1. KZnVCl6 [C2/c]: r2SCAN+U+rVV10 shifted to the HSE06 gap n_∞ 1.76, high-frequency dielectric constant 3.08, refractive index at a wavelength of 589 nm 1.79, optical birefringence (λ → ∞) 0.037, Δn(589 nm) 0.045, constringence 28
2. Tl2Sr3O6 [Pbam]: r2SCAN shifted to the HSE06 gap n_∞ 2.17, high-frequency dielectric constant 4.69, refractive index at a wavelength of 589 nm 2.35, optical birefringence (λ → ∞) 0.057, Δn(589 nm) 0.109, direct absorption edge (α = 1 μm⁻¹) 2.38 eV
3. Cs₂PbCoBr₆ [C2/m, No. 12]: r2SCAN+U+rVV10 shifted to the HSE06 gap n_∞ 1.90, high-frequency dielectric constant 3.62, refractive index at a wavelength of 589 nm 1.96, optical birefringence (λ → ∞) 0.069, Δn(589 nm) 0.077, constringence 23
4. Tl₃TbEr₂Te₆ [C2/m, No. 12]: r2SCAN+rVV10 shifted to the HSE06 gap n_∞ 3.01, high-frequency dielectric constant 9.06, refractive index at a wavelength of 589 nm 3.50, optical birefringence (λ → ∞) 0.079, Δn(589 nm) 0.078, direct absorption edge (α = 1 μm⁻¹) 2.38 eV
5. Sr2MnNbO6 [I4/mmm]: r2SCAN+U shifted to the HSE06 gap n_∞ 2.12, high-frequency dielectric constant 4.49, refractive index at a wavelength of 589 nm 2.19, optical birefringence (λ → ∞) 0.117, Δn(589 nm) 0.153, direct absorption edge (α = 1 μm⁻¹) 2.82 eV
6. TlLuBeF6 [P21/m]: r2SCAN shifted to the HSE06 gap n_∞ 1.65, high-frequency dielectric constant 2.71, refractive index at a wavelength of 589 nm 1.66, optical birefringence (λ → ∞) 0.017, Δn(589 nm) 0.018, constringence 51
7. C₁₅H₁₁CrNO₃ [P-1, No. 2]: r2SCAN+rVV10 shifted to the HSE06 gap n_∞ 1.93, high-frequency dielectric constant 3.72, refractive index at a wavelength of 589 nm 2.01, optical birefringence (λ → ∞) 0.210, Δn(589 nm) 0.239, constringence 15
8. AgCrP₂S₆ [P2/c, No. 13]: r2SCAN+rVV10 shifted to the HSE06 gap n_∞ 2.69, high-frequency dielectric constant 7.24, refractive index at a wavelength of 589 nm 3.07, optical birefringence (λ → ∞) 0.438, Δn(589 nm) 0.749, direct absorption edge (α = 1 μm⁻¹) 2.37 eV
9. SiP₂O₇ [Pa-3, No. 205]: r2SCAN shifted to the HSE06 gap n_∞ 1.58, high-frequency dielectric constant 2.51, refractive index at a wavelength of 589 nm 1.59, constringence 94, direct absorption edge (α = 1 μm⁻¹) 9.05 eV, calculated energy difference ΔE (absorption onset minus band gap) 1.11 eV
10. Ce₂PuN₄ [Pbam, No. 55]: r2SCAN shifted to the HSE06 gap n_∞ 3.77, high-frequency dielectric constant 14.2, refractive index at a wavelength of 589 nm 3.08, optical birefringence (λ → ∞) 0.135, Δn(589 nm) 0.409, direct absorption edge (α = 1 μm⁻¹) 1.05 eV
11. Rb₂TlTaSe₄ [I-42m, No. 121]: r2SCAN+rVV10 shifted to the HSE06 gap n_∞ 2.29, high-frequency dielectric constant 5.27, refractive index at a wavelength of 589 nm 2.47, optical birefringence (λ → ∞) 0.249, Δn(589 nm) 0.326, constringence 9.1
12. CuInHfS₄ [Imma, No. 74]: r2SCAN shifted to the HSE06 gap n_∞ 2.89, high-frequency dielectric constant 8.33, refractive index at a wavelength of 589 nm 3.31, optical birefringence (λ → ∞) 0.132, Δn(589 nm) 0.317, direct absorption edge (α = 1 μm⁻¹) 1.42 eV
13. Pb₂TeSe [R-3m, No. 166]: r2SCAN+rVV10 shifted to the HSE06 gap n_∞ 4.39, high-frequency dielectric constant 19.3, refractive index at a wavelength of 589 nm 6.77, optical birefringence (λ → ∞) 0.026, Δn(589 nm) 0.242, direct absorption edge (α = 1 μm⁻¹) 1.21 eV
14. BaAg₂SiTe₂S₂ [C2, No. 5]: r2SCAN+rVV10 shifted to the HSE06 gap n_∞ 2.65, high-frequency dielectric constant 7.02, refractive index at a wavelength of 589 nm 2.92, optical birefringence (λ → ∞) 0.217, Δn(589 nm) 0.333, direct absorption edge (α = 1 μm⁻¹) 2.30 eV
15. CuAuF₆ [P2₁/c, No. 14]: r2SCAN shifted to the HSE06 gap n_∞ 3.32, high-frequency dielectric constant 11.0, refractive index at a wavelength of 589 nm 1.76, optical birefringence (λ → ∞) 0.089, Δn(589 nm) 0.056, direct absorption edge (α = 1 μm⁻¹) 1.44 eV
16. Rb₂RhF₅ [P4/mmm, No. 123]: r2SCAN shifted to the HSE06 gap n_∞ 1.50, high-frequency dielectric constant 2.25, refractive index at a wavelength of 589 nm 1.51, optical birefringence (λ → ∞) 0.042, Δn(589 nm) 0.047, constringence 49
17. NaAgSe [P4/nmm, No. 129]: r2SCAN shifted to the HSE06 gap n_∞ 2.59, high-frequency dielectric constant 6.73, refractive index at a wavelength of 589 nm 2.71, optical birefringence (λ → ∞) 0.005, Δn(589 nm) 0.370, direct absorption edge (α = 1 μm⁻¹) 0.97 eV
18. AlH₅ [P2/m, No. 10]: r2SCAN+rVV10 shifted to the HSE06 gap n_∞ 1.69, high-frequency dielectric constant 2.85, refractive index at a wavelength of 589 nm 1.72, optical birefringence (λ → ∞) 0.176, Δn(589 nm) 0.195, constringence 30
19. RuTa₂O₇F [Cmmm, No. 65]: r2SCAN shifted to the HSE06 gap n_∞ 2.60, high-frequency dielectric constant 6.74, refractive index at a wavelength of 589 nm 3.09, optical birefringence (λ → ∞) 0.960, Δn(589 nm) 1.835, direct absorption edge (α = 1 μm⁻¹) 2.52 eV
20. Ba₅Ir₂O₉ [P321, No. 150]: r2SCAN shifted to the HSE06 gap n_∞ 2.29, high-frequency dielectric constant 5.24, refractive index at a wavelength of 589 nm 2.38, optical birefringence (λ → ∞) 0.414, Δn(589 nm) 0.837, direct absorption edge (α = 1 μm⁻¹) 1.68 eV
21. Tl₂SrBe₂F₈ [C2, No. 5]: r2SCAN+rVV10 shifted to the HSE06 gap n_∞ 1.68, high-frequency dielectric constant 2.81, refractive index at a wavelength of 589 nm 1.70, optical birefringence (λ → ∞) 0.029, Δn(589 nm) 0.036, constringence 37
22. chalcopyrite BeSnP₂: r2SCAN shifted to the HSE06 gap n_∞ 3.08, high-frequency dielectric constant 9.50, refractive index at a wavelength of 589 nm 3.44, optical birefringence (λ → ∞) 0.122, Δn(589 nm) 0.175, direct absorption edge (α = 1 μm⁻¹) 2.58 eV
23. Bi3BO6 [Pnma]: r2SCAN shifted to the HSE06 gap + spin-orbit coupling n_∞ 2.36, high-frequency dielectric constant 5.55, refractive index at a wavelength of 589 nm 2.50, optical birefringence (λ → ∞) 0.105, Δn(589 nm) 0.133, constringence 11
24. C₇H₅AlCl₂O₂ [P-1, No. 2]: r2SCAN+rVV10 shifted to the HSE06 gap n_∞ 1.72, high-frequency dielectric constant 2.97, refractive index at a wavelength of 589 nm 1.77, optical birefringence (λ → ∞) 0.294, Δn(589 nm) 0.350, constringence 20
25. Sr₃PbTe₄ [Pmmm, No. 47]: r2SCAN shifted to the HSE06 gap + spin-orbit coupling n_∞ 2.83, high-frequency dielectric constant 8.02, refractive index at a wavelength of 589 nm 3.44, optical birefringence (λ → ∞) 0.316, Δn(589 nm) 0.989, direct absorption edge (α = 1 μm⁻¹) 1.81 eV
26. KSbF₅ [Cm, No. 8]: r2SCAN shifted to the HSE06 gap n_∞ 1.46, high-frequency dielectric constant 2.13, refractive index at a wavelength of 589 nm 1.47, optical birefringence (λ → ∞) 0.031, Δn(589 nm) 0.034, constringence 51
27. CaScF₅ [C2/c, No. 15]: r2SCAN shifted to the HSE06 gap n_∞ 1.43, high-frequency dielectric constant 2.04, refractive index at a wavelength of 589 nm 1.43, optical birefringence (λ → ∞) 0.040, Δn(589 nm) 0.042, constringence 86
28. PdC₁₀N₂H₈Cl₄ [P-1, No. 2]: r2SCAN+rVV10 shifted to the HSE06 gap n_∞ 1.83, high-frequency dielectric constant 3.34, refractive index at a wavelength of 589 nm 1.87, optical birefringence (λ → ∞) 0.366, Δn(589 nm) 0.405, constringence 25
29. PbGe(BO₃)₂ [R-3, No. 148]: r2SCAN shifted to the HSE06 gap n_∞ 1.90, high-frequency dielectric constant 3.62, refractive index at a wavelength of 589 nm 1.94, optical birefringence (λ → ∞) 0.052, Δn(589 nm) 0.056, constringence 40
30. CoPtSbO₆ [P4₂nm, No. 102]: r2SCAN+U shifted to the HSE06 gap n_∞ 2.51, high-frequency dielectric constant 6.28, refractive index at a wavelength of 589 nm 2.91, optical birefringence (λ → ∞) 0.184, Δn(589 nm) 0.139, direct absorption edge (α = 1 μm⁻¹) 2.23 eV
31. P [C2/m, No. 12]: r2SCAN+rVV10 shifted to the HSE06 gap n_∞ 2.49, high-frequency dielectric constant 6.18, refractive index at a wavelength of 589 nm 2.63, optical birefringence (λ → ∞) 0.054, Δn(589 nm) 0.070, constringence 14; vs expt.: P (black phosphorus, Cmce): size of the birefringence 0.245 (at 520 nm); P (cubic): refractive index 2.12 (at 589 nm)
32. K₄OF₂ [Pbam, No. 55]: r2SCAN shifted to the HSE06 gap n_∞ 1.53, high-frequency dielectric constant 2.34, refractive index at a wavelength of 589 nm 1.56, optical birefringence (λ → ∞) 0.022, Δn(589 nm) 0.029, constringence 21